Simulation summary

Crystal & Symmetry & Case & Functional & Ionization energy [eV] \\
\hline
monoclinic HfSSe & P2$_{1}$/m & freestanding sheet, 1-layer & rSCAN & 6.22 \\
orthorhombic TiWO$_{5}$ & Pmn2$_{1}$ & (100) slab, slab thickness = 7.6 Å & DFT-r2SCAN & 7.32 \\